Simulation summary

Q: What does r2SCAN+rVV10, without spin-orbit coupling, at 300 K give for BiScS3 (R3c)?
A: The density-of-states mass of the electrons is 4.37 mₑ and the density-of-states mass of the holes is 3.70 mₑ.

Task: estimate the r2SCAN, without spin-orbit coupling, at 300 K result for Ag5SiO4 (Pnnm).
Answer: density-of-states mass of the electrons 1.16 mₑ and density-of-states mass of the holes 1.73 mₑ

Task: estimate the r²SCAN result for Ba₂Y₂O₅ (Pbam).
Answer: density-of-states mass of the electrons 0.95 mₑ, density-of-states mass of the holes 10.03 mₑ, electrons' least distance to the next band, among the states near their edge 0.36 eV, electron mass in the lightest direction 0.78 mₑ, electron mass in the heaviest direction 1.47 mₑ and distance from the electrons' edge to the other spin's 0.00 eV

Q: What does r2SCAN+rVV10 give for Ga₂GeTe (I-42d)?
A: The density-of-states mass of the electrons is 0.05 mₑ, the density-of-states mass of the holes is 0.84 mₑ, the electrons' least distance to the next band, among the states near their edge is 0.42 eV, the electron mass in the lightest direction is 0.05 mₑ, the electron mass in the heaviest direction is 0.06 mₑ and the distance from the electrons' edge to the other spin's is 0.00 eV.

Q: What does r²SCAN give for Ga₂SiSe (I-42d)?
A: The density-of-states mass of the electrons is 0.66 mₑ, the density-of-states mass of the holes is 1.75 mₑ, the electrons' least distance to the next band, among the states near their edge is 0.00 eV, the electron mass in the lightest direction is 0.22 mₑ, the electron mass in the heaviest direction is 0.25 mₑ and the distance from the electrons' edge to the other spin's is 0.00 eV.

Task: estimate the r2SCAN+rVV10, without spin-orbit coupling, at 300 K result for ordered GaTe₀.₅S₂.₅ (P1).
Answer: density-of-states mass of the electrons 1.30 mₑ and density-of-states mass of the holes 3.26 mₑ

Q: What does r2SCAN+rVV10 give for wurtzite-stannite Cu2CdGeS4 (Pmn21)?
A: The density-of-states mass of the electrons is 0.16 mₑ, the density-of-states mass of the holes is 1.20 mₑ, the electrons' least distance to the next band, among the states near their edge is 0.60 eV, the electron mass in the lightest direction is 0.15 mₑ, the electron mass in the heaviest direction is 0.18 mₑ and the distance from the electrons' edge to the other spin's is 0.00 eV.

Task: estimate the r2SCAN+rVV10 result for RbAlO₂ (rubidium aluminate) (Fd-3m).
Answer: density-of-states mass of the electrons 0.39 mₑ, density-of-states mass of the holes 10.68 mₑ, electrons' least distance to the next band, among the states near their edge 2.71 eV, electron mass in the lightest direction 0.40 mₑ, electron mass in the heaviest direction 0.40 mₑ and distance from the electrons' edge to the other spin's 0.00 eV

Task: estimate the r²SCAN result for Cs₂AgBiF₆ (Fm-3m).
Answer: density-of-states mass of the electrons 2.12 mₑ, density-of-states mass of the holes 2.31 mₑ, mean hole mass in r2SCAN 0.95 mₑ, electrons' least distance to the next band, among the states near their edge 1.18 eV, electron mass in the lightest direction 0.79 mₑ and electron mass in the heaviest direction 0.79 mₑ

Task: estimate the r2SCAN+rVV10 result for CuMnGaS3 (C2221).
Answer: density-of-states mass of the electrons 0.55 mₑ, density-of-states mass of the holes 2.19 mₑ, electrons' least distance to the next band, among the states near their edge 0.16 eV, electron mass in the lightest direction 0.52 mₑ, electron mass in the heaviest direction 1.11 mₑ and distance from the electrons' edge to the other spin's 0.00 eV

Task: estimate the r2SCAN, without spin-orbit coupling, at 300 K result for Ag24OS7F8 (R3).
Answer: density-of-states mass of the electrons 0.38 mₑ and density-of-states mass of the holes 3.90 mₑ

Task: estimate the r2SCAN, without spin-orbit coupling, at 300 K result for Ca₁₂Bi₇Ge₁₂SbO₄₈ (R-3).
Answer: density-of-states mass of the electrons 1.20 mₑ and density-of-states mass of the holes 4.35 mₑ

Task: estimate the r2SCAN+U+rVV10, without spin-orbit coupling, at 300 K result for MgMo₂O₄ (Fd-3m).
Answer: density-of-states mass of the electrons 0.51 mₑ and density-of-states mass of the holes 2.27 mₑ

Q: What does r2SCAN+rVV10, without spin-orbit coupling, at 300 K give for Tl2TeS4 (P21/c)?
A: The density-of-states mass of the electrons is 1.59 mₑ and the density-of-states mass of the holes is 1.35 mₑ.

Task: estimate the r²SCAN result for AgGaOS (P2₁/c).
Answer: density-of-states mass of the electrons 0.33 mₑ, density-of-states mass of the holes 5.97 mₑ, electrons' least distance to the next band, among the states near their edge 0.48 eV, electron mass in the lightest direction 0.23 mₑ, electron mass in the heaviest direction 0.43 mₑ and distance from the electrons' edge to the other spin's 0.00 eV

Task: estimate the r2SCAN+rVV10 result for Ba₃MoO₆ (R-3).
Answer: density-of-states mass of the electrons 2.91 mₑ, density-of-states mass of the holes 14.71 mₑ, electrons' least distance to the next band, among the states near their edge 0.12 eV, electron mass in the lightest direction 1.36 mₑ, electron mass in the heaviest direction 1.68 mₑ and distance from the electrons' edge to the other spin's 0.00 eV

Task: estimate the r2SCAN+rVV10, without spin-orbit coupling, at 300 K result for Tl₂HgSiSe₄ (I-42m).
Answer: density-of-states mass of the electrons 0.53 mₑ and density-of-states mass of the holes 1.28 mₑ

Q: What does r2SCAN+rVV10 give for Sr3Ga2O6 (P21)?
A: The density-of-states mass of the electrons is 0.40 mₑ, the density-of-states mass of the holes is 11.80 mₑ, the electrons' least distance to the next band, among the states near their edge is 1.44 eV, the electron mass in the lightest direction is 0.39 mₑ, the electron mass in the heaviest direction is 0.43 mₑ and the distance from the electrons' edge to the other spin's is 0.00 eV.

Task: estimate the r2SCAN+rVV10, without spin-orbit coupling, at 300 K result for Li₄Sr₃Si₂N₆ (C2/m).
Answer: density-of-states mass of the electrons 1.35 mₑ and density-of-states mass of the holes 2.26 mₑ

Q: What does a calculation of effective masses (r2SCAN on HSE06+D3's structure, without spin-orbit coupling) give for Cu₂ZnGeSe₂S₂ (Pmn2₁)?
A: The density-of-states mass of the electrons is 0.16 mₑ, the density-of-states mass of the holes is 0.88 mₑ, the mean hole mass is 0.68 mₑ, the electrons' least distance to the next band, among the states near their edge is 0.36 eV, the electron mass in the lightest direction is 0.14 mₑ and the electron mass in the heaviest direction is 0.20 mₑ.

Task: estimate the r²SCAN result for Mg₂ZnO₃ (Immm).
Answer: density-of-states mass of the electrons 0.33 mₑ, density-of-states mass of the holes 9.12 mₑ, electron mass in the lightest direction 0.33 mₑ, electron mass in the heaviest direction 0.33 mₑ, distance from the electrons' edge to the other spin's 0.00 eV and holes' least distance to the next band, among the states near their edge 0.21 eV

Task: estimate the r2SCAN+rVV10 result for Ba₂S₃ (I4₁md).
Answer: density-of-states mass of the electrons 4.28 mₑ, density-of-states mass of the holes 4.36 mₑ, electrons' least distance to the next band, among the states near their edge 0.00 eV, electron mass in the lightest direction 0.53 mₑ, electron mass in the heaviest direction 25.12 mₑ and distance from the electrons' edge to the other spin's 0.00 eV

Q: What does r2SCAN+rVV10 give for Mg2CdS3 (Cc)?
A: The density-of-states mass of the electrons is 0.26 mₑ, the density-of-states mass of the holes is 3.41 mₑ, the electrons' least distance to the next band, among the states near their edge is 1.46 eV, the electron mass in the lightest direction is 0.26 mₑ, the electron mass in the heaviest direction is 0.27 mₑ and the distance from the electrons' edge to the other spin's is 0.00 eV.

Q: What does r²SCAN give for CuTaO₃ (C2/m)?
A: The density-of-states mass of the electrons is 7.63 mₑ, the density-of-states mass of the holes is 17.25 mₑ, the electrons' least distance to the next band, among the states near their edge is 0.28 eV, the electron mass in the lightest direction is 2.01 mₑ, the electron mass in the heaviest direction is 28.34 mₑ and the distance from the electrons' edge to the other spin's is 0.00 eV.